First-principles data

tetragonal Ru1 Zr5 in P4/mmm by DFT-r2SCAN => unscreened free-carrier plasma energy ħω_p 4.34 eV, lowest principal unscreened plasma frequency 2.73 eV, lowest-energy plasmon 16.84 eV, solar absorptivity of the opaque material 38 %, luminous transmittance of a 10 nm thick film 21 %, hyperbolic bandwidth 0.00 eV
cubic Eu1 Pd3 S4 in Pm-3n by DFT-r2SCAN => unscreened free-carrier plasma energy ħω_p 2.11 eV, lowest-energy plasmon 19.14 eV, solar absorptivity of the opaque material 60 %, luminous transmittance of a 10 nm thick film 32 %, ⟨ε2^inter⟩ (800–2500 nm) 8.8
tetragonal Ag1 C1 La2 Ru1 in P4/mmm by DFT-r2SCAN => unscreened free-carrier plasma energy ħω_p 4.27 eV, lowest principal unscreened plasma frequency 3.65 eV, lowest-energy plasmon 7.91 eV, plasmonic quality factor −ε1/ε2 at 633 nm 0.29, solar absorptivity of the opaque material 46 %, luminous transmittance of a 10 nm thick film 33 %
orthorhombic Bi2 Sr1 Zn1 in Pnma by r²SCAN+rVV10 => unscreened free-carrier plasma energy ħω_p 1.65 eV, lowest principal unscreened plasma frequency 0.68 eV, lowest-energy plasmon 11.91 eV, solar absorptivity of the opaque material 48 %, luminous transmittance of a 10 nm thick film 26 %, hyperbolic bandwidth 0.11 eV
orthorhombic Ag1 Zn10 Zr1 in Pmmm by DFT-r2SCAN => unscreened free-carrier plasma energy ħω_p 4.25 eV, lowest principal unscreened plasma frequency 3.69 eV, lowest-energy plasmon 12.19 eV, solar absorptivity of the opaque material 40 %, luminous transmittance of a 10 nm thick film 15 %, hyperbolic bandwidth 0.00 eV
NiIrGe2 in P21/m by DFT-r2SCAN => unscreened free-carrier plasma energy ħω_p 3.74 eV, lowest principal unscreened plasma frequency 2.64 eV, lowest-energy plasmon 20.39 eV, solar absorptivity of the opaque material 47 %, luminous transmittance of a 10 nm thick film 26 %, hyperbolic bandwidth 0.00 eV
tetragonal Mg1 Rh1 Sn2 Sr1 in P4/nmm by DFT-r2SCAN => unscreened free-carrier plasma energy ħω_p 4.32 eV, lowest principal unscreened plasma frequency 3.40 eV, lowest-energy plasmon 11.83 eV, plasmonic quality factor −ε1/ε2 at 633 nm 0.01, solar absorptivity of the opaque material 44 %, luminous transmittance of a 10 nm thick film 30 %
tetragonal In2 Pt9 Sn1 in P4/mmm by DFT-r2SCAN => unscreened free-carrier plasma energy ħω_p 3.44 eV, lowest principal unscreened plasma frequency 3.19 eV, lowest-energy plasmon 22.57 eV, solar absorptivity of the opaque material 39 %, luminous transmittance of a 10 nm thick film 11 %, hyperbolic bandwidth 0.00 eV
tetragonal Au1 Sc2 Sn1 in I4/mmm by DFT-r2SCAN => unscreened free-carrier plasma energy ħω_p 4.43 eV, lowest principal unscreened plasma frequency 3.72 eV, lowest-energy plasmon 13.53 eV, solar absorptivity of the opaque material 48 %, luminous transmittance of a 10 nm thick film 37 %, hyperbolic bandwidth 0.00 eV
tetragonal Cr1 Mn1 Rh2 in P4/mmm by DFT-r2SCAN => unscreened free-carrier plasma energy ħω_p 5.61 eV, lowest-energy plasmon 10.32 eV, solar absorptivity of the opaque material 35 %, luminous transmittance of a 10 nm thick film 15 %, hyperbolic bandwidth 0.00 eV, ⟨ε2^inter⟩ (800–2500 nm) 44
orthorhombic Al3 Zn2 Zr3 in Cmcm by DFT-r2SCAN => unscreened free-carrier plasma energy ħω_p 2.66 eV, lowest principal unscreened plasma frequency 2.48 eV, lowest-energy plasmon 15.51 eV, solar absorptivity of the opaque material 46 %, luminous transmittance of a 10 nm thick film 30 %, hyperbolic bandwidth 0.00 eV
orthorhombic Ga1 Mg1 Pt1 Ru1 in Pmmm by DFT-r2SCAN => unscreened free-carrier plasma energy ħω_p 5.27 eV, lowest principal unscreened plasma frequency 3.92 eV, lowest-energy plasmon 18.38 eV, solar absorptivity of the opaque material 43 %, luminous transmittance of a 10 nm thick film 21 %, hyperbolic bandwidth 0.00 eV
hexagonal Au1 La3 Mg3 Pt2 in P-62m by DFT-r2SCAN => unscreened free-carrier plasma energy ħω_p 3.36 eV, lowest principal unscreened plasma frequency 2.81 eV, lowest-energy plasmon 10.65 eV, plasmonic quality factor −ε1/ε2 at 633 nm 0.44, solar absorptivity of the opaque material 38 %, luminous transmittance of a 10 nm thick film 31 %
orthorhombic Al1 Co5 in Cmmm by DFT-r2SCAN => unscreened free-carrier plasma energy ħω_p 5.83 eV, lowest principal unscreened plasma frequency 5.34 eV, plasmonic quality factor −ε1/ε2 at 633 nm 0.38, solar absorptivity of the opaque material 33 %, luminous transmittance of a 10 nm thick film 23 %, ⟨ε2^inter⟩ (800–2500 nm) 41
CsCl-type HoRh by DFT-r2SCAN => unscreened free-carrier plasma energy ħω_p 4.79 eV, plasmonic quality factor −ε1/ε2 at 633 nm 0.62, solar absorptivity of the opaque material 40 %, luminous transmittance of a 10 nm thick film 46 %, ⟨ε2^inter⟩ (800–2500 nm) 34
monoclinic Ag2 Y3 Zn2 in C2/m by DFT-r2SCAN => unscreened free-carrier plasma energy ħω_p 3.02 eV, lowest principal unscreened plasma frequency 2.24 eV, lowest-energy plasmon 12.26 eV, plasmonic quality factor −ε1/ε2 at 633 nm 0.16, solar absorptivity of the opaque material 42 %, luminous transmittance of a 10 nm thick film 33 %
tetragonal In4 Rh5 Sc1 in P4/mmm by DFT-r2SCAN => unscreened free-carrier plasma energy ħω_p 3.82 eV, lowest principal unscreened plasma frequency 2.91 eV, lowest-energy plasmon 12.69 eV, solar absorptivity of the opaque material 47 %, luminous transmittance of a 10 nm thick film 30 %, hyperbolic bandwidth 0.00 eV
rhombohedral Mg3 Ni8 Y1 in R3m by DFT-r2SCAN => unscreened free-carrier plasma energy ħω_p 3.43 eV, lowest principal unscreened plasma frequency 3.16 eV, lowest-energy plasmon 10.59 eV, plasmonic quality factor −ε1/ε2 at 633 nm 0.50, solar absorptivity of the opaque material 35 %, luminous transmittance of a 10 nm thick film 29 %
tetragonal Al1 Cu2 Ga1 Ni2 Zr2 in P-4m2 by DFT-r2SCAN => unscreened free-carrier plasma energy ħω_p 3.41 eV, lowest-energy plasmon 15.40 eV, solar absorptivity of the opaque material 48 %, luminous transmittance of a 10 nm thick film 33 %, hyperbolic bandwidth 0.00 eV, ⟨ε2^inter⟩ (800–2500 nm) 32
Ca2Au in C2/m by DFT-r2SCAN => unscreened free-carrier plasma energy ħω_p 3.87 eV, lowest principal unscreened plasma frequency 3.43 eV, lowest-energy plasmon 2.93 eV, width of the transparent region above the plasmon frequency 0.00 eV, plasmonic quality factor −ε1/ε2 at 633 nm 1.4, solar absorptivity of the opaque material 29 %
rhombohedral Ba2 Ni1 Pd1 in R3m by r²SCAN+rVV10 => unscreened free-carrier plasma energy ħω_p 2.26 eV, lowest principal unscreened plasma frequency 2.12 eV, lowest-energy plasmon 7.87 eV, solar absorptivity of the opaque material 53 %, luminous transmittance of a 10 nm thick film 36 %, hyperbolic bandwidth 0.00 eV
CaCu5-type LaCu5 in P6/mmm by DFT-r2SCAN => unscreened free-carrier plasma energy ħω_p 5.10 eV, lowest principal unscreened plasma frequency 4.08 eV, lowest-energy plasmon 8.36 eV, plasmonic quality factor −ε1/ε2 at 633 nm 0.69, solar absorptivity of the opaque material 33 %, luminous transmittance of a 10 nm thick film 40 %
orthorhombic Rh1 Si1 Zr2 in Pmc21 by DFT-r2SCAN => unscreened free-carrier plasma energy ħω_p 2.76 eV, lowest principal unscreened plasma frequency 1.96 eV, lowest-energy plasmon 16.71 eV, plasmonic quality factor −ε1/ε2 at 633 nm 0.03, solar absorptivity of the opaque material 41 %, luminous transmittance of a 10 nm thick film 20 %
Zr2Ni3Ge in P63/mmc by DFT-r2SCAN => unscreened free-carrier plasma energy ħω_p 2.64 eV, lowest principal unscreened plasma frequency 2.41 eV, lowest-energy plasmon 17.36 eV, plasmonic quality factor −ε1/ε2 at 633 nm 0.07, solar absorptivity of the opaque material 40 %, luminous transmittance of a 10 nm thick film 20 %
tetragonal Pd1 Sb5 Ti10 in I422 by DFT-r2SCAN => unscreened free-carrier plasma energy ħω_p 1.88 eV, lowest principal unscreened plasma frequency 1.30 eV, lowest-energy plasmon 17.65 eV, plasmonic quality factor −ε1/ε2 at 633 nm 0.02, solar absorptivity of the opaque material 46 %, luminous transmittance of a 10 nm thick film 36 %
tetragonal Ag1 Hf3 Pd12 in P4/mmm by DFT-r2SCAN => unscreened free-carrier plasma energy ħω_p 3.75 eV, lowest principal unscreened plasma frequency 2.84 eV, lowest-energy plasmon 9.31 eV, solar absorptivity of the opaque material 46 %, luminous transmittance of a 10 nm thick film 10 %, hyperbolic bandwidth 0.00 eV
Mo5C2 in C2/c by DFT-r2SCAN => unscreened free-carrier plasma energy ħω_p 3.66 eV, lowest principal unscreened plasma frequency 3.25 eV, solar absorptivity of the opaque material 38 %, luminous transmittance of a 10 nm thick film 16 %, ⟨ε2^inter⟩ (800–2500 nm) 56
orthorhombic Ba1 Zn5 in Cmcm by DFT-r2SCAN => unscreened free-carrier plasma energy ħω_p 3.93 eV, lowest principal unscreened plasma frequency 3.36 eV, lowest-energy plasmon 10.55 eV, plasmonic quality factor −ε1/ε2 at 633 nm 0.03, solar absorptivity of the opaque material 38 %, luminous transmittance of a 10 nm thick film 17 %
rhombohedral Ni6 V1 in R-3m by DFT-r2SCAN => unscreened free-carrier plasma energy ħω_p 2.86 eV, lowest principal unscreened plasma frequency 2.55 eV, plasmonic quality factor −ε1/ε2 at 633 nm 0.74, solar absorptivity of the opaque material 28 %, luminous transmittance of a 10 nm thick film 18 %, hyperbolic bandwidth 0.00 eV
orthorhombic Hf6 Ir5 Ni1 in Immm by DFT-r2SCAN => unscreened free-carrier plasma energy ħω_p 4.49 eV, lowest principal unscreened plasma frequency 3.46 eV, lowest-energy plasmon 16.16 eV, plasmonic quality factor −ε1/ε2 at 633 nm 0.06, solar absorptivity of the opaque material 41 %, luminous transmittance of a 10 nm thick film 36 %
tetragonal Ge4 La2 Pt3 Zr1 in P-4m2 by DFT-r2SCAN => unscreened free-carrier plasma energy ħω_p 3.08 eV, lowest principal unscreened plasma frequency 1.09 eV, lowest-energy plasmon 15.42 eV, solar absorptivity of the opaque material 47 %, luminous transmittance of a 10 nm thick film 26 %, hyperbolic bandwidth 0.00 eV
tetragonal Bi1 Pd1 Pt5 in P4/mmm by DFT-r2SCAN => unscreened free-carrier plasma energy ħω_p 5.69 eV, lowest principal unscreened plasma frequency 4.96 eV, lowest-energy plasmon 23.31 eV, plasmonic quality factor −ε1/ε2 at 633 nm 0.62, solar absorptivity of the opaque material 27 %, luminous transmittance of a 10 nm thick film 20 %